Formula & System & Theory & Remark & Nuclear quadrupole coupling constant C_Q of ¹⁷O [MHz] \\
\hline
a-InGaZnO4 obtained at a quenching rate of 3 K ps⁻¹ & O atom (bonded to 1 In and 2 Ga; 3.45 Å from the defect) at interstitial H (charge +1; as a hydroxyl; nearest metals In at 2.6 Å, In at 2.6 Å, In at 2.6 Å, Zn at 2.7 Å and Zn at 3.0 Å) & LAK on r2SCAN geometries & such values missed their lab check; a learned potential made the glass & 3.89 \\